Hf(NMe2)4 adsorbed on bare Si0.5Ge0.5(100), with buckled dimers (p(2×2)), molecular adsorption, coverage 0.82 nm⁻² | r2SCAN+rVV10 (remark: one random arrangement of the alloy; a bond of the surface opens) | adsorbate-induced shift of the vacuum level -1.31 eV
Si₂Cl₆ on pristine rutile-type SnO₂(110), molecular adsorption, coverage 0.78 nm⁻² | r2SCAN+rVV10 (remark: at best metastable, as a reacted form is lower in r2SCAN+rVV10) | adsorbate-induced shift of the vacuum level -0.95 eV
Si3H8 adsorbed on α-cristobalite SiO2(101) with 4.9 single silanols per nm², coverage 0.61 per nm², intact | r2SCAN+rVV10 | adsorbate-induced shift of the vacuum level 0.02 eV
atomic N adsorbed on Si(111), with one CH3 on each top Si atom, coverage of 0.87 nm⁻² | r2SCAN+rVV10 (remark: a bond of the surface opens) | adsorbate-induced shift of the vacuum level 0.02 eV | magnitude of the net Hirshfeld spin moment on the adsorbate 0.06 Bohr magnetons